Ta5N6 (space group P6_3/mcm)
functional: r2SCAN
ωp,mid/ωp,max (principal values): 0.79
solar absorptance of a flat surface: 53 %
visible light transmission (VLT) at 200 nm film thickness: 0.00 %
quasi-static Q_LSPR (−ε1/ε2) at 555 nm: 0.00
555 nm reflectivity: 46 %
difference in %R between polarizations (λ = 555 nm): 14 points

Mg2ZrIr (space group Fm-3m)
functional: r2SCAN
ωp,mid/ωp,max (principal values): 1
solar absorptance of a flat surface: 39 %
visible light transmission (VLT) at 10 nm film thickness: 36 %
quasi-static Q_LSPR (−ε1/ε2) at 633 nm: 1.02
633 nm reflectivity: 75 %
difference in %R between polarizations (λ = 633 nm): 0 points

Fe2Pd6Cu (space group Fmmm)
functional: r2SCAN
ωp,mid/ωp,max (principal values): 0.97
solar absorptance of a flat surface: 33 %
visible light transmission (VLT) at 10 nm film thickness: 18 %
quasi-static Q_LSPR (−ε1/ε2) at 633 nm: 0.37
633 nm reflectivity: 66 %
difference in %R between polarizations (λ = 633 nm): 1 points

NiPb2 (space group P4_2/mnm)
functional: r2SCAN
ωp,mid/ωp,max (principal values): 0.91
solar absorptance of a flat surface: 35 %
visible light transmission (VLT) at 10 nm film thickness: 15 %
quasi-static Q_LSPR (−ε1/ε2) at 633 nm: 0.22
633 nm reflectivity: 62 %
difference in %R between polarizations (λ = 633 nm): 6 points

LiGe (space group P4/mmm)
functional: r2SCAN
ωp,mid/ωp,max (principal values): 1
solar absorptance of a flat surface: 16 %
visible light transmission (VLT) at 10 nm film thickness: 26 %
quasi-static Q_LSPR (−ε1/ε2) at 633 nm: 2.09
633 nm reflectivity: 87 %
difference in %R between polarizations (λ = 633 nm): 0 points

Ba2TaO4 (space group Pnma)
functional: r2SCAN
remark: only rough, in a semimetal
ωp,mid/ωp,max (principal values): 0.88

CsAu4 (space group Fmmm)
functional: r2SCAN
ωp,mid/ωp,max (principal values): 0.94
solar absorptance of a flat surface: 45 %
visible light transmission (VLT) at 10 nm film thickness: 66 %
quasi-static Q_LSPR (−ε1/ε2) at 633 nm: 1.01
633 nm reflectivity: 51 %
difference in %R between polarizations (λ = 633 nm): 61 points

K4PdAu5 (space group C2/m)
functional: r2SCAN
ωp,mid/ωp,max (principal values): 0.48
solar absorptance of a flat surface: 52 %
color coordinate difference a* − b*: -7.0

Sr4IrIn (space group C2/c)
functional: r2SCAN
ωp,mid/ωp,max (principal values): 0.71
solar absorptance of a flat surface: 45 %
visible light transmission (VLT) at 10 nm film thickness: 43 %
quasi-static Q_LSPR (−ε1/ε2) at 633 nm: 0.46
633 nm reflectivity: 56 %
difference in %R between polarizations (λ = 633 nm): 10 points

Li4CuAl4Si3 (space group P-43m)
functional: r2SCAN
ωp,mid/ωp,max (principal values): 1
solar absorptance of a flat surface: 49 %
visible light transmission (VLT) at 10 nm film thickness: 62 %
quasi-static Q_LSPR (−ε1/ε2) at 633 nm: 0.35
633 nm reflectivity: 43 %
difference in %R between polarizations (λ = 633 nm): 0 points

Ta3SiC (space group Cmcm)
functional: r2SCAN
ωp,mid/ωp,max (principal values): 0.71
solar absorptance of a flat surface: 43 %
visible light transmission (VLT) at 200 nm film thickness: 0.00 %
quasi-static Q_LSPR (−ε1/ε2) at 555 nm: 0.00
555 nm reflectivity: 50 %
difference in %R between polarizations (λ = 555 nm): 4 points

TaS3 (space group Pnma)
functional: r2SCAN
ωp,mid/ωp,max (principal values): 0.39
solar absorptance of a flat surface: 55 %
visible light transmission (VLT) at 10 nm film thickness: 58 %
quasi-static Q_LSPR (−ε1/ε2) at 633 nm: 0.00
633 nm reflectivity: 44 %
difference in %R between polarizations (λ = 633 nm): 46 points